First-principles data

With DFT (PBE), we obtain for NaInO2 (space group P4mm) (on the lattice of CuInO2) (remark: doubtful) a mean density of states in a window of roughly ±0.2 eV centred on EF of 0.090 states/eV per atom. With optB88-vdW, we obtain for ordered TiS0.5Te1.5 (space group P3m1) (at the lattice parameters of Mo2STe3) a mean density of states in a window of roughly ±0.2 eV centred on EF of 0.610 states/eV per atom. With DFT (PBE), we obtain for ZrTaGe2 (space group Pmm2) a mean density of states in a window of roughly ±0.2 eV centred on EF of 0.480 states/eV per atom. With revPBE, we obtain for calcium disilicide (CaSi2) (space group I4_1/amd) (at the lattice parameters of EuSi2) a mean density of states in a window of roughly ±0.2 eV centred on EF of 0.272 states/eV per atom. With revPBE, we obtain for SbGa2P2As (space group Imm2) a mean density of states in a window of roughly ±0.2 eV centred on EF of 0.388 states/eV per atom. Calculations on CaPbO3 (space group Pm-3m) with DFT (r2SCAN) (remark: doubtful) yield a mean density of states in a window of roughly ±0.2 eV centred on EF of 0.066 states/eV per atom. Calculations on NaBaNbBiO6 (space group F-43m) with LAK yield a mean density of states in a window of roughly ±0.2 eV centred on EF of 0.164 states/eV per atom. With DFT (r2SCAN), we obtain for SrCo2 (space group Fd-3m) (at the lattice parameters of SrRh2) a mean density of states in a window of roughly ±0.2 eV centred on EF of 0.984 states/eV per atom, a spin polarisation near the Fermi level of -75.71 % and a largest atomic spin magnetic moment of 1.818 Bohr magnetons.